First-principles data

* NaBaBi in F-43m, No. 216: r2SCAN+rVV10 E_form -0.87 eV atom⁻¹
* NiMnI4 in R-3m, No. 166: r2SCAN+rVV10 magnetic moment 0.50 μB/atom
* V2O3 in C2/c: r2SCAN+U transport spin polarization for the optimal current direction 0.0 %, maximum altermagnetic splitting ΔE_max 0.00 eV, average AM spin splitting 0.000 eV, altermagnetic (AM) stabilisation energy ΔE = min(E_non-AM) − min(EAM) -16.0 meV per magnetic atom
* silver orthoborate-I: DFT (PBE) E_form -0.84 eV atom⁻¹
* AcRh2P2 in I4/mmm: r2SCAN meta-GGA magnetic moment 0.00 μB/atom
* ScPt4AuGe in P4/mmm, No. 123, without spin polarization: r2SCAN meta-GGA V/N 16.4 Å3/atom
* GdPdZn in P-62m, No. 189: r2SCAN meta-GGA theoretical Eg 0.00 eV
* HfMoSb4 in Cm, No. 8: DFT (PBE) V/N 23.4 Å3/atom
* GaCrWO6 in Cmmm, No. 65: r2SCAN+U theoretical Eg 1.69 eV
* NiMn2Cl6 in Pnnm: r2SCAN+U largest atomic magnetic moment 4.47 μ_B, saturation magnetization 0.00 T, ferromagnetic stabilization energy relative to the lowest competing magnetic order -39.2 meV per magnetic atom
* NiTcO3 in R3c: r2SCAN+U fit to orders, Monte Carlo T_N (fit to magnetic configurations) 394 K
* TlVMoCl6 in P3m1, No. 156: r2SCAN+U V/N 29.3 Å3/atom
* rock-salt BaTe in Fm-3m: r2SCAN+rVV10 density ρ 5.10 g/cm^3, cohesive energy 4.48 eV atom⁻¹; vs experiment: density 5.13 g/cm³ (298 K), cohesive energy 707 kJ/mol (heats of formation)
* Pb2BrCl3 in Pmc21: a fit to the RPA's screening (on r2SCAN's bands) reciprocal screening length 1.23 Å⁻¹
* Ni4CoO4(PO4) in I-4m2, No. 119: r2SCAN meta-GGA largest atomic magnetic moment 2.59 μ_B, saturation magnetization 0.34 T
* GdBi2O4F in R-3m: r2SCAN meta-GGA largest atomic magnetic moment 6.89 μ_B, saturation magnetization 0.00 T, ferromagnetic stabilization energy relative to the lowest competing magnetic order -1 meV per magnetic atom
* KTaS3 in Cmc21, No. 36: r2SCAN meta-GGA V/N 25.6 Å3/atom
* Na4AgVCl8 in Cmmm, No. 65: r2SCAN+rVV10 V/N 23.7 Å3/atom
* RbGaO2 in Cmce, No. 64: r2SCAN meta-GGA magnetic moment 0.00 μB/atom
* RbInCrF4 in Cccm, No. 66: r2SCAN+U largest atomic magnetic moment 2.90 μ_B, saturation magnetization 0.00 T, ferromagnetic stabilization energy relative to the lowest competing magnetic order -4 meV per magnetic atom
* potassium hexabromoselenate in Fm-3m, No. 225: DD-RSH-CAM with spin-orbit coupling theoretical minimum direct energy gap less the fundamental gap with the dielectric-dependent range-separated hybrid DD-RSH-CAM 0.35 eV
* ScCrF5 in C2/m, No. 12: r2SCAN+U+rVV10 V/N 14.8 Å3/atom
* antifluorite sodium polonide: G₀W₀@r2SCAN (with r2SCAN's spin-orbit coupling added) smallest direct bandgap in single-shot GW (G₀W₀) with spin–orbit effects 2.25 eV, theoretical difference between the direct and fundamental band gaps (G0W0+SOC) 0.00 eV
* LaAc3Fe4O12 in P42/nmc, No. 137: r2SCAN linear response, mean field Néel temperature in the mean-field approximation (linear response) 940 K